Computed values

Au2CoNi3Pd in Imm2, orthorhombic | DFT-HSE06 (remark: doubtful: it includes the strain energy of another functional's geometry) | energy of mixing from CoPd3Ni3 and CoAu3Ni3 in the Imm2 structure 18.94 meV/atom